crystal & system & functional & remark & shortest Mo-C distance from the antisite atom [Å] & shortest Mo-Si distance from the antisite atom [Å] & shortest Mo-Mo distance from the antisite atom [Å] & Bader charge of the Mo antisite atom [e] & Hirshfeld magnetic moment of the Mo antisite atom [μB] & Voronoi volume of the Mo antisite atom [Å³] \\
\hline
Mo substituting for Si at the coincidence interface of tetragonal MoSi2(110) with two sheets of graphene & most stable site, one antisite atom per 0.71 nm², matched at 4:13 surface cells, rotated by 13.9°, graphene strained by 2.1% and 1.8% & r2SCAN+rVV10 & an idealized interface, with no sites tried inside the graphene & 2.46 & 2.69 & 2.81 & 0.63 & 0.00 & 15.2 \\